Simulation summary

Within r2SCAN+U, the (001) surface plane of monoclinic BaCaCrF7 (P2/c, No. 13) (terminated by 3 F, with Ba beneath, from the bulk band edges) is found to have an IP of 6.1 eV. Within HSE06, the (100) surface plane of monoclinic Zn(N3)2 (C2, No. 5) (N-terminated, with N, N and Zn beneath, from the bulk band edges) is found to have an IP of 8.8 eV. Within r2SCAN, the (11-20) surface plane of rhombohedral LuCuO2 (R-3m, No. 166) (LuCuO2-terminated, with LuCuO2 beneath, from the bulk band edges) is found to have an IP of 4.3 eV. The (001) surface of BaBeF4 (Pnma) (ending in F over F and Ba, from the bulk band edges) was studied in r2SCAN, where its IP equals 8.9 eV. Within r2SCAN, the (041) surface plane of orthorhombic BaVN2 (Cmce, No. 64) (Ba-terminated, with half a plane of N and 2 N beneath, from the bulk band edges) is found to have an IP of 1.9 eV. Within r2SCAN, the (010) surface plane of orthorhombic MgSiP2 (Pna21, No. 33) (P-terminated, with MgSi beneath, from the bulk band edges) is found to have an IP of 5.7 eV. Within HSE06, the (10-1) surface plane of monoclinic BiSb3S6 (P21/m, No. 11) (Sb-terminated, with S and S beneath, from the bulk band edges) is found to have an IP of 5.3 eV. The (10-11) surface plane of trigonal CaCl2·6H2O (P321, No. 150) (H-terminated, with HO (out of HO2), H, H, O and H beneath, from the bulk band edges) was studied in HSE06, where its IP equals 7.5 eV. The (101) surface plane of tetragonal BaWO4 (Ba-terminated, with O beneath, from the bulk band edges) was studied in r2SCAN, where its IP equals 5.9 eV. Within r2SCAN+U, the (121) surface plane of orthorhombic VO (Pmmn, No. 59) (VO-terminated, with VO beneath, from the bulk band edges) is found to have an IP of 2.8 eV. Within HSE06, the (010) surface plane of monoclinic NaAuS4O14 (P21/c, No. 14) (O-terminated, with O, S and 2 O beneath, from the bulk band edges) is found to have an IP of 10.3 eV. The (001) surface plane of orthorhombic antiperovskite Ba3GeO (terminated by 2 Ba, with Ba beneath, from the bulk band edges) was studied in HSE06, where its IP equals 1.8 eV. The (100) surface plane of olivine-type Ca2GeO4 (Ca-terminated, with 2 O beneath, from the bulk band edges) was studied in r2SCAN, where its IP equals 4.9 eV. The (110) surface plane of tetragonal Zn2SnSiAs4 (I-4, No. 82) (As-terminated, with ZnSi beneath, from the bulk band edges) was studied in r2SCAN, where its IP equals 5.3 eV. Within r2SCAN, the (0001) surface of YIn(BO3)2 (R-3) (ending in half a plane of In over BO3, from the bulk band edges) is found to have an IP of 6.6 eV. The (100) surface of Ba2Cu2Cd2S5 (C2/m) (ending in Ba over S, from the bulk band edges) was studied in r2SCAN, where its IP equals 3.9 eV.